First-principles data

Ti2LiSb3 (#115) / HSE06 / N(E) within ~0.2 eV of E_F: 0.286 states/eV per atom
Cr2Ir (#227) / PET-OMat-S (machine-learned potential) / heat of formation: -0.12 eV/atom
zinc metasilicate (ZnSiO3) (#72) / HSE06 / calculated direct band gap: 5.574 eV
ordered Mg0.5Hg0.5S (#8) / r2SCAN / volume per atom: 24.2 Å³ per atom
Hf8Ga2SiGe (P422) / SevenNet-0 (machine-learned potential) / heat of formation: -0.55 eV/atom
Ag2HgSnSTe3 (#8), at a pressure of 4 GPa / PET-OMat-S (machine-learned potential) / minimum optical phonon frequency ω_min at the Γ point (imaginary modes negative): 10.33 1/cm
MgYPdAg (#216) / r2SCAN (remark: without LO-TO splitting) / top zone-centre optical mode: 219 1/cm
ordered MgS0.25Se0.75 (#221), at a pressure of 12 GPa / DD-PBE0 / calculated E_g: 3.15 eV
Mg4CdZnO6 (#164) / PBEsol / bulk modulus B_0: 160 GPa
SrNbNO2 (I4cm), +1% uniaxial strain along [110] / HSE06 / mean transverse strain ε_trans: -0.330 %
RuTiCN (#38) / PBEsol / heat of formation: -0.37 eV/atom
B3N2P (#119), under uniaxial strain of +1.5% in the [100] direction / PBEsol / calculated direct band gap: 1.360 eV
Mg2CdO3 (#131) / r2SCAN (remark: without LO-TO splitting) / top zone-centre optical mode: 688 1/cm
half-Heusler TiIrAs, at a pressure of 8 GPa / LDA / calculated direct band gap: 1.281 eV
Au6Sn2BiSb3 (#38) / r2SCAN / crystal density: 11.68 g cm⁻³ / average nearest-neighbor distance: 2.815 angstrom / a: 5.727 angstrom / b-axis lattice constant: 5.724 angstrom / c-axis lattice parameter: 17.30 angstrom / average bond length from Sb to its 6 closest atoms: 2.855 angstrom
YCoIrGe2 (#119) / PBEsol / volume per atom: 16.3 Å³ per atom
Ti3TaZn2 (#164) / rev-vdW-DF2 / N(E) within ~0.2 eV of E_F: 1.306 states/eV per atom
ordered MgPb2Te0.5S0.5Se2 (#12) / mBEEF (remark: doubtful) / electron band mass: 0.23 m₀
ScAsO3 (#160) / HSE06 / volume per atom: 14.6 Å³ per atom
ordered Hg0.25Zn0.75Se (#38) / PET-OMAD-S (machine-learned potential) / volume per atom: 23.9 Å³ per atom
Li2MgHfSe4 (P2/m) / PBEsol (remark: doubtful) / electron band mass: 0.35 m₀
Mg2Zr3O8 (C2/m) / HSE06 (remark: doubtful) / electron band mass: 1.26 m₀
SnTiF6 (#225), in the SnHfF6 lattice / GLLB-SC / calculated direct band gap: 5.145 eV
ordered Mg0.75Hg0.25Te (#215) / r2SCAN / volume per atom: 34.2 Å³ per atom
CaZrSn2O7 (#5) / rigid-ion Morse (force field) / volume per atom: 15.4 Å³ per atom
antiperovskite Sr3SnO (Pm-3m), +2.4% biaxial strain in the (001) plane / HSE06 (remark: doubtful: the result may have an error that comes from the set-up or the analysis) / volume per atom: 28.5 Å³ per atom
In2B4As3N3 (#156) / HSE06 / calculated E_g: 0.00 eV
GeAlSbSe (P3m1) / SevenNet-0+D3(BJ) (machine-learned potential) / volume per atom: 25.9 Å³ per atom
Rh3Si (#140) / PET-OMAD-S (machine-learned potential) / bulk modulus B_0: 255 GPa
C2HgN2Te2 (P21/c) / HSE06+D3 / calculated direct band gap: 2.713 eV
Ga2AlN3 (#119), under uniaxial strain of -1.6% in the [110] direction / PBEsol / strain energy per atom: 1.510 meV/atom / axial stress under uniaxial loading (tensile positive): -2.616 GPa
Ga2B5N6P (#160) / PET-MAD-S 1.6 (machine-learned potential) / volume per atom: 8.2 Å³ per atom